Simulation summary

| Compound | Space group | Case | Method | Computed E_gap [eV] | experimental value |
|---|---|---|---|---|---|
| Al5As4Sb | Imm2 | +3.6% biaxial strain in the (001) plane | MS2 | 1.3 | - |
| Si3CS8 | C2 | - | r²SCAN | 2.5 | - |
| K2HgTiSe4 | I-42m, No. 121 | - | HSE12 | 2.8 | - |
| LaZnSi | P-6m2, No. 187 | - | WC | 0.0 | - |
| HfO2 | Pbca, No. 61 | - | HSE | 6.0 | HfO2 (phase not stated): band gap = 6.0 eV (gate oxide) |
| SrCu2O2 | I41/amd | +1% biaxial strain in the (110) plane | HSE | 3.2 | SrCu2O2 (I41/amd): band gap = 3.2 eV (p-type) |
| layered perovskite Rb2NiF4 | - | 120° spiral magnetic order | AM05 | 0.2 | - |
| M-type LuTaO4 | C2/c | -1% biaxial strain in the (100) plane | HSE | 5.7 | - |
| Cd2AlBiO6 | R3, No. 146 | - | LDA | 0.5 | - |
| ZnTe | P6422, No. 181 | (10-10) biaxial strain, ε = -2% | r2SCANh | 1.4 | unstrained ZnTe (F-43m): band gap = 2.28 eV (298 K) |
| SnGe3Se2Te2 | R3m | -2.25% uniaxial strain along [1-100] | HSE | 0.4 | - |
| C6H14N4O4S2 | P-1, No. 2 | at 2 GPa | evGW0@r2SCAN | 5.8 | - |
| ordered In0.4Al0.6As0.2P0.8 | R3m, No. 160 | (0001) biaxial strain, ε = -1.6% | WC | 0.6 | - |
| PbSrAsBr | R3m, No. 160 | - | HSE | 1.7 | - |
| CePtSi | I41md, No. 109 | at 1.5 GPa | HSE | 0.0 | CePtSi (I41md) at ambient pressure: band gap = 0 eV (a metal, no gap) |
| C6H14P4O4Te2 | P-1, No. 2 | (001) in-plane biaxial strain of +2.4%, no out-of-plane cell relaxation | HSE06+D3(BJ) | 1.2 | - |
| MgB4 | Pnma, No. 62 | (100) biaxial strain, ε = +1.2% | HSE | 0.7 | - |
| Sc2RuNi | P4/mmm, No. 123 | - | LDA | 0.0 | - |
| ZrNbNi2Ge2 | Pmn21, No. 31 | - | vdW-DF3-opt1 | 0.0 | - |
| ordered Ba0.5Ca0.5Sc2O4 | F-43m, No. 216 | - | evGW0@r2SCAN | 5.9 | - |
| InGa3O6 | Cm | - | r²SCAN | 2.3 | (In0.25Ga0.75)2O3 (alloy): band gap = 4.55 eV (film) |
| SbNO2F6 | Cmmm, No. 65 | at 8 GPa | r2SCAN+D3(BJ) | 4.4 | - |
| Hf5C4N | Immm, No. 71 | - | GAM | 0.0 | - |
| Co2PtNiSi2 | P-4m2 | - | HSE | 0.0 | - |